Calculated properties

With HSE06, we obtain for Si_Ba in rhombohedral BaTiO3 (remark: a charge may not be stable) a highest thermodynamically stable charge state of 2 e and a lowest value of q among the stable charge states of -1 e.